Simulation summary

Crystal  Space group  System  Functional  Remark  Result
beta-Si3N4  P63/m  C on N's site next to interstitial H, on the N site with 3 Si neighbours at a mean 1.74 Å, net spin 1 μB at charge -1 and 0 μB at charge -2, in a metastable form at charge -2  HISS  one charge is never the lowest (negative U); the pair isn't bound at some charges; such values missed their lab check  relaxation energy in charge state -1, from the equilibrium geometry of charge state -2 2.09 eV; SHR in charge state -1, from the geometry of charge state -2 41; accepting-mode phonon energy ħΩ for charge state -1, along the -1/-2 configuration coordinate 48 meV; relaxation energy in charge state -2, from the equilibrium geometry of charge state -1 1.53 eV; SHR in charge state -2, from the geometry of charge state -1 27; accepting-mode phonon energy ħΩ for charge state -2, along the -1/-2 configuration coordinate 53 meV
diamond cubic Si  Fd-3m  Al on Si's site next to interstitial C, net spin 0 μB at charge +1 and 1 μB at charge 0, in a metastable form at charge +1  HSE06  the same atoms are lower as another defect; one charge would lose its carrier to a band; such values missed their lab check  relaxation energy in charge state +1, from the equilibrium geometry of charge state 0 0.07 eV; SHR in charge state +1, from the geometry of charge state 0 3.9; accepting-mode phonon energy ħΩ for charge state +1, along the +1/0 configuration coordinate 18 meV; relaxation energy in charge state 0, from the equilibrium geometry of charge state +1 0.09 eV; SHR in charge state 0, from the geometry of charge state +1 4.5; accepting-mode phonon energy ħΩ for charge state 0, along the +1/0 configuration coordinate 20 meV
low quartz (SiO2)  -  As-C pair (As_Si–C_O), M_tot = 0 μ_B at q = -1, M_tot = 1 μ_B at q = -2, metastable state at q = -1  HSE06  it has rearranged away from the named sites; one charge is never the lowest (negative U); the pair isn't bound at some charges; such values missed their lab check  relaxation energy in charge state -1, from the equilibrium geometry of charge state -2 2.23 eV; SHR in charge state -1, from the geometry of charge state -2 78; accepting-mode phonon energy ħΩ for charge state -1, along the -1/-2 configuration coordinate 25 meV; accepting-mode phonon energy ħΩ for charge state -2, along the -1/-2 configuration coordinate 28 meV; 0 K emission peak width (FWHM) for capture of a VBM hole by the -2 charge state 0.61 eV
monoclinic HfO2  -  Mg-Ti pair (Mg_Hf–Ti_Hf), total magnetic moment 1 μB for q = -1 and 0 μB for q = -2  HISS  one charge is never the lowest (negative U); such values missed their lab check  relaxation energy in charge state -1, from the equilibrium geometry of charge state -2 1.47 eV; SHR in charge state -1, from the geometry of charge state -2 42; accepting-mode phonon energy ħΩ for charge state -1, along the -1/-2 configuration coordinate 30 meV; relaxation energy in charge state -2, from the equilibrium geometry of charge state -1 1.57 eV; SHR in charge state -2, from the geometry of charge state -1 42; accepting-mode phonon energy ħΩ for charge state -2, along the -1/-2 configuration coordinate 33 meV
α-Al2O3  -  interstitial N atom, total magnetic moment 2 μB for q = +1 and 1 μB for q = 0  HSE06  the same atoms are lower as another defect; such values missed their lab check  relaxation energy in charge state +1, from the equilibrium geometry of charge state 0 1.46 eV; SHR in charge state +1, from the geometry of charge state 0 31; accepting-mode phonon energy ħΩ for charge state +1, along the +1/0 configuration coordinate 39 meV; relaxation energy in charge state 0, from the equilibrium geometry of charge state +1 1.85 eV; SHR in charge state 0, from the geometry of charge state +1 29; accepting-mode phonon energy ħΩ for charge state 0, along the +1/0 configuration coordinate 58 meV
wurtzite GaN  -  As-B pair (As_N–B_Ga), total magnetic moment 1 μB for q = +1 and 0 μB for q = 0  HISS  such values missed their lab check  relaxation energy in charge state +1, from the equilibrium geometry of charge state 0 0.70 eV; SHR in charge state +1, from the geometry of charge state 0 14; accepting-mode phonon energy ħΩ for charge state +1, along the +1/0 configuration coordinate 45 meV; relaxation energy in charge state 0, from the equilibrium geometry of charge state +1 0.90 eV; SHR in charge state 0, from the geometry of charge state +1 14; accepting-mode phonon energy ħΩ for charge state 0, along the +1/0 configuration coordinate 59 meV
4H-SiC  -  Al incorporated on the C sublattice, k configuration on the C sublattice, M(q = +4) = 1 μ_B, M(q = +3) = 2 μ_B  HISS  it has rearranged away from the named sites; the spin is unsure; an unsure charge correction; such values missed their lab check  relaxation energy in charge state +4, from the equilibrium geometry of charge state +3 1.04 eV; relaxation energy in charge state +3, from the equilibrium geometry of charge state +4 1.10 eV